First-principles data

RhFe3 (No. 225), cell parameters taken from Fe3Al | r2SCAN+rVV10 | density of electronic states g(E) within roughly 0.2 eV on either side of the Fermi level: 0.338 states/eV per atom | avg. Fermi velocity vF: 5.248 10⁵ m/s | spin polarisation of the electronic states near the Fermi level: -27.70 % | largest on-site spin moment: 2.946 Bohr magnetons
Co3RuN (No. 5) | GGA-PBEsol | density of electronic states g(E) within roughly 0.2 eV on either side of the Fermi level: 1.291 states/eV per atom | spin polarisation of the electronic states near the Fermi level: -52.24 % | largest on-site spin moment: 1.501 Bohr magnetons
Ti2CO (No. 166) | GGA-PBEsol | density of electronic states g(E) within roughly 0.2 eV on either side of the Fermi level: 0.436 states/eV per atom | avg. Fermi velocity vF: 4.490 10⁵ m/s
ordered ZnTe0.5S0.5 (No. 123) | GGA-PBEsol | density of electronic states g(E) within roughly 0.2 eV on either side of the Fermi level: 0.291 states/eV per atom | avg. Fermi velocity vF: 5.907 10⁵ m/s
α-lanthanum dicarbide | AM05+SOC | density of electronic states g(E) within roughly 0.2 eV on either side of the Fermi level: 0.330 states/eV per atom | avg. Fermi velocity vF: 7.383 10⁵ m/s
CoTiGe (No. 189) | GGA-PBEsol | density of electronic states g(E) within roughly 0.2 eV on either side of the Fermi level: 0.812 states/eV per atom | spin polarisation of the electronic states near the Fermi level: 5.88 % | largest on-site spin moment: 0.130 Bohr magnetons
monoclinic cobalt monogermanide (No. 12), +2.4% biaxial (001) strain at constant perpendicular cell length | GGA-PBE | density of electronic states g(E) within roughly 0.2 eV on either side of the Fermi level: 0.582 states/eV per atom
Ge2V2Te5 (No. 164) | LDA | density of electronic states g(E) within roughly 0.2 eV on either side of the Fermi level: 0.890 states/eV per atom | spin polarisation of the electronic states near the Fermi level: 95.76 % | largest on-site spin moment: 2.000 Bohr magnetons
Ru3W3P2 (No. 6) | GGA-PBEsol | density of electronic states g(E) within roughly 0.2 eV on either side of the Fermi level: 0.702 states/eV per atom
WSTe (No. 156), cell parameters taken from HfSTe | PBE+rVV10L (remark: doubtful) | density of electronic states g(E) within roughly 0.2 eV on either side of the Fermi level: 0.406 states/eV per atom
CuTa (No. 221), initial symmetry P4/mmm | r²SCAN (remark: doubtful) | density of electronic states g(E) within roughly 0.2 eV on either side of the Fermi level: 0.364 states/eV per atom | avg. Fermi velocity vF: 3.461 10⁵ m/s
ordered In0.75Ga0.25 (No. 65), P = 1 GPa | GGA-PBE | density of electronic states g(E) within roughly 0.2 eV on either side of the Fermi level: 0.455 states/eV per atom
CuTi (No. 187) | revPBE | density of electronic states g(E) within roughly 0.2 eV on either side of the Fermi level: 1.267 states/eV per atom | avg. Fermi velocity vF: 2.568 10⁵ m/s
Ge2VSbTe5 (No. 156), under biaxial strain of +1.6% in the (0001) plane | revPBE | density of electronic states g(E) within roughly 0.2 eV on either side of the Fermi level: 0.434 states/eV per atom | spin polarisation of the electronic states near the Fermi level: 88.22 % | largest on-site spin moment: 2.185 Bohr magnetons
PtMoS4 (No. 187) | LDA | density of electronic states g(E) within roughly 0.2 eV on either side of the Fermi level: 0.522 states/eV per atom
HfTiMoN3 (I4mm) | GGA-PBEsol (remark: doubtful: the k-mesh, or the interpolation on it, may be too coarse) | density of electronic states g(E) within roughly 0.2 eV on either side of the Fermi level: 0.400 states/eV per atom